First-principles data

1. GaLaLi$_2$S$_4$ (space group I-42m, tetragonal): HSE06 maximum phonon frequency ω$_{max}$ at Γ (HSE06, no NAC) 398 cm^-1, HSE06 I$_{IR}$ of the most intense line 982 km/mol per formula unit, total IR intensity per unit volume (HSE06) 22.83 km/mol per Å³, fraction of the total IR intensity in the strongest line (HSE06) 27 %
2. P$_4$Se$_5$ (space group Pna2$_1$, orthorhombic): HSE06+D3 maximum phonon frequency ω$_{max}$ at Γ (HSE06, no NAC) 519 cm^-1, fraction of the total IR intensity in the strongest line (HSE06) 25 %, HSE06 I$_{IR}$ of the most intense line 272 km/mol per formula unit, total IR intensity per unit volume (HSE06) 4.86 km/mol per Å³, strongest IR-active phonon frequency from the HSE06 hybrid functional 518 cm^-1
3. F$_2$Pd (space group Pa-3, cubic): HSE06 maximum phonon frequency ω$_{max}$ at Γ (HSE06, no NAC) 404 cm^-1, HSE06 I$_{IR}$ of the most intense line 497 km/mol per formula unit, total IR intensity per unit volume (HSE06) 18.95 km/mol per Å³, fraction of the total IR intensity in the strongest line (HSE06) 68 %, strongest IR-active phonon frequency from the HSE06 hybrid functional 323 cm^-1
4. CaN$_2$O$_2$Zr$_2$ (space group Pnma, orthorhombic): HSE06 maximum phonon frequency ω$_{max}$ at Γ (HSE06, no NAC) 823 cm^-1, HSE06 I$_{IR}$ of the most intense line 2456 km/mol per formula unit, total IR intensity per unit volume (HSE06) 123.16 km/mol per Å³, fraction of the total IR intensity in the strongest line (HSE06) 22 %, strongest IR-active phonon frequency from the HSE06 hybrid functional 219 cm^-1
5. AgNO3 (space group P212121): HSE06+D3 maximum phonon frequency ω$_{max}$ at Γ (HSE06, no NAC) 1493 cm^-1, fraction of the total IR intensity in the strongest line (HSE06) 49 %, HSE06 I$_{IR}$ of the most intense line 1354 km/mol per formula unit, total IR intensity per unit volume (HSE06) 42.58 km/mol per Å³, strongest IR-active phonon frequency from the HSE06 hybrid functional 1374 cm^-1
6. Mg$_3$NiO$_4$ (space group R-3m, rhombohedral): HSE06 maximum phonon frequency ω$_{max}$ at Γ (HSE06, no NAC) 680 cm^-1, HSE06 I$_{IR}$ of the most intense line 3042 km/mol per formula unit, total IR intensity per unit volume (HSE06) 64.31 km/mol per Å³, fraction of the total IR intensity in the strongest line (HSE06) 64 %, strongest IR-active phonon frequency from the HSE06 hybrid functional 396 cm^-1
7. NiAs-type TeV: HSE06 maximum phonon frequency ω$_{max}$ at Γ (HSE06, no NAC) 216 cm^-1, HSE06 I$_{IR}$ of the most intense line 132 km/mol per formula unit, total IR intensity per unit volume (HSE06) 4.03 km/mol per Å³, fraction of the total IR intensity in the strongest line (HSE06) 70 %, strongest IR-active phonon frequency from the HSE06 hybrid functional 216 cm^-1
8. AsInSe (space group Pnma, orthorhombic): HSE06+D3 maximum phonon frequency ω$_{max}$ at Γ (HSE06, no NAC) 273 cm^-1, fraction of the total IR intensity in the strongest line (HSE06) 35 %, HSE06 I$_{IR}$ of the most intense line 164 km/mol per formula unit, total IR intensity per unit volume (HSE06) 6.32 km/mol per Å³, strongest IR-active phonon frequency from the HSE06 hybrid functional 189 cm^-1
9. AsCdMgPZn (space group P3m1, trigonal): HSE06 maximum phonon frequency ω$_{max}$ at Γ (HSE06, no NAC) 297 cm^-1, HSE06 I$_{IR}$ of the most intense line 1143 km/mol per formula unit, total IR intensity per unit volume (HSE06) 21.49 km/mol per Å³, fraction of the total IR intensity in the strongest line (HSE06) 51 %, strongest IR-active phonon frequency from the HSE06 hybrid functional 230 cm^-1
10. MgNiO2 (space group R-3m): HSE06 maximum phonon frequency ω$_{max}$ at Γ (HSE06, no NAC) 573 cm^-1, HSE06 I$_{IR}$ of the most intense line 1516 km/mol per formula unit, total IR intensity per unit volume (HSE06) 63.49 km/mol per Å³, fraction of the total IR intensity in the strongest line (HSE06) 65 %, strongest IR-active phonon frequency from the HSE06 hybrid functional 399 cm^-1
11. Sr2AgInAsPH2 (space group Pmna): HSE06 maximum phonon frequency ω$_{max}$ at Γ (HSE06, no NAC) 941 cm^-1, HSE06 I$_{IR}$ of the most intense line 5284 km/mol per formula unit, total IR intensity per unit volume (HSE06) 79.10 km/mol per Å³, fraction of the total IR intensity in the strongest line (HSE06) 42 %, strongest IR-active phonon frequency from the HSE06 hybrid functional 836 cm^-1
12. BeCl$_{12}$Zr$_6$ (space group P-1, triclinic): HSE06 maximum phonon frequency ω$_{max}$ at Γ (HSE06, no NAC) 721 cm^-1, HSE06 Raman efficiency of the most intense line above 50 cm⁻¹ 1174.0 10⁻⁹ per cm and steradian, HSE06 differential Raman cross section per unit volume summed over all non-LO lines above 50 cm⁻¹ 6466.9 10⁻⁹ per cm and steradian, fraction of the total integrated Raman intensity in the strongest peak (HSE06) 18 %